Computed values

VCrSi$_{2}$ [P2$_{1}$]; RPBE; formation enthalpy: -0.34 eV per atom
ordered In$_{0.75}$Ga$_{0.25}$Se [P3m1]; LDA (remark: doubtful: it includes the strain energy of another functional's geometry); formation enthalpy: -0.50 eV per atom